DFT (LDA) gives a 2D sheet of alpha-tin monoxide (3L) a cleaving energy of 0.50 J m⁻².

DFT (r2SCAN) gives defect stannite ZnIn2Se4 (I-42m) an E_form of -0.75 eV per atom.

BLYP gives Nb₂NaO₅ (Cmmm) a density of states within about 0.4 eV of the Fermi energy of 0.192 states/eV per atom.

DFT (r2SCAN) predicts that a 2D sheet of ordered GaSe₀.₅Te₀.₅ (remark: doubtful) has a valence band maximum below the vacuum level of 5.80 eV.